DFT results

## nickel silicide (Ni5Si) (No. 65), neutral nickel-site vacancy (site 3 of 3), simulation box of 36 atoms
PBEsol results
remark: doubtful
total magnetization of the cell: 3.277 μ_B

## In5As3S3 (No. 6), indium-site cadmium (next to 4 As), 1 out of 15
r2SCAN+D3(BJ) results
remark: doubtful: it includes the strain energy of another functional's geometry
energy of substitution: 1.1 eV

## Pd4Ni2Ge2Si (No. 38)
PBEsol results
bulk elastic modulus: 192 GPa

## Pd-Ag compound Pd3Ag13 (No. 38), silver-site zinc (site 4 of 7), 1 out of 26
HSE06 results
remark: doubtful: it includes the strain energy of another functional's geometry
energy of substitution: -0.1 eV